First-principles data

Ba8Pd8Zn8H (Cm), no spin by r²SCAN → volume 24.6 Å³ per atom
V$_{2}$Sc$_{4}$O$_{9}$ (P$\bar{3}$c1) by r²SCAN (remark: the magnetic order is undecided) → largest atom-resolved magnetic moment 1.48 μ_B, spontaneous magnetization 0.28 T
Al$_{3}$Hf$_{5}$C (21$\bar{3}$0) (P6$_{3}$/mcm) by r²SCAN → workfunction 4.55 eV
PdCa$_{2}$O$_{3}$ (Immm) by r²SCAN → E$_{f}$ -2.34 eV per atom
Cd$_{2}$Pt$_{3}$ (P4/m) by r²SCAN → crystallographic density D$_{x}$ 16.17 g/cm3, energy relative to competing phases 17 meV atom⁻¹, crystal binding energy relative to isolated atoms 4.16 eV per atom, density of states at the Fermi level 0.43 per eV per atom
zirconium silicon selenide (P4/nmm) by r²SCAN → E$_{f}$ -1.21 eV per atom
B2 ruthenium aluminide (110) (Pm$\bar{3}$m) by r²SCAN (remark: on (110), next to Ru) → activation barrier E$_{a}$ for CH$_{4}$(ads) dissociation calculated with the r2SCAN functional 0.65 eV, kinetic barrier to dissociative adsorption of CH$_{4}$ gas with the r2SCAN meta-GGA 0.532 eV, r²SCAN co-adsorption energy of adjacent CH$_{4}$ fragments -0.28 eV, E$_{TS}$(CH$_{4}$ dissociation, r²SCAN) 0.53 eV
Lu$_{2}$Ba$_{3}$O$_{6}$ (I4/mmm) by a search for surface states (r²SCAN) (remark: may differ on a face or cut of like energy) → computed band gap narrowing due to unoccupied surface states 0.00 eV, computed intrusion of filled surface bands into the bulk gap 0.11 eV, computed part of the energy gap E$_{g}$ taken up by surface states 0.11 eV
Rh$_{2}$As (Pnma) by PBEsol → crystallographic density D$_{x}$ 11.07 g/cm3, energy relative to competing phases 62 meV atom⁻¹, density of states at the Fermi level 0.70 per eV per atom
Tc2Co3Al (Cmmm), no spin by r²SCAN → E$_{f}$ 0.01 eV per atom
ZrNa$_{2}$Te$_{3}$ (C2/m) by DD-r²SCANH with spin-orbit coupling → computed band-gap energy 1.28 eV
Sn$_{16}$In$_{31}$TaS$_{16}$ (P2), treated as non-magnetic by r²SCAN+rVV10 → volume 30.4 Å³ per atom
BaAg2SiS4 (I-42m) by r²SCAN → computed band-gap energy 1.42 eV [observed: band gap 2.2 eV (tetragonal)]
GeSiS$_{4}$ (I$\bar{4}$) by HSE06 → computed smallest direct band-gap energy E$_{g}$,dir 3.83 eV, crystallographic density D$_{x}$ 2.69 g/cm3, energy relative to competing phases 38 meV atom⁻¹
MoCu$_{2}$O$_{5}$ (C2/m) by r²SCAN+U → crystallographic density D$_{x}$ 4.69 g/cm3, energy relative to competing phases 28 meV atom⁻¹
SnCdCu$_{2}$SeS$_{3}$ (Cm) by r²SCAN → shear modulus 25 GPa, modulus of elasticity in tension 66 GPa
Ag$_{4}$MgLa (Cmmm) by r²SCAN → volume 21.6 Å³ per atom
YRbBr$_{4}$ (C2/c) by DD-r²SCANH with spin-orbit coupling → computed band-gap energy 7.16 eV
BaSrTi2O6 (P4/mmm) by HSE06 with spin-orbit coupling where it matters, over all directions → average electron effective mass 0.70 m0
MoMnN$_{2}$ (112) (Pbcm) by r²SCAN (remark: perhaps lowered by a distortion) → surface energy σ 2.34 J m-2
MgSc$_{2}$Th (Fm$\bar{3}$m) by r²SCAN (remark: the magnetic order is undecided) → largest atom-resolved magnetic moment 0.41 μ_B, spontaneous magnetization 0.18 T, magnitude of the spin polarization at the Fermi level 7 %, energy of the lowest non-ferromagnetic order relative to the ferromagnetic state 0.0 meV per magnetic atom
barium pyrovanadate (P$\bar{1}$), antimony substituting for vanadium ($\mathrm{Sb_{V}}$) by r²SCAN, against HSE06's band edges → donor ionization energy 4.02 eV, acceptor level above the VBM 4.09 eV, deepest defect energy level (above the VBM or below the CBM, whichever is closer) 1.13 eV, defect PL peak position 2.46 eV, classical capture barrier height in the configuration coordinate diagram 1.21 eV
Ga$_{3}$AuSc$_{4}$ (P4/mmm) by r²SCAN+rVV10 → crystallographic density D$_{x}$ 6.51 g/cm3, energy relative to competing phases 33 meV atom⁻¹, crystal binding energy relative to isolated atoms 4.42 eV per atom, density of states at the Fermi level 0.53 per eV per atom
barium strontium hafnium oxide Ba3SrHfO6 (No. 167) by HSE06 → net magnetization 0.00 μB per atom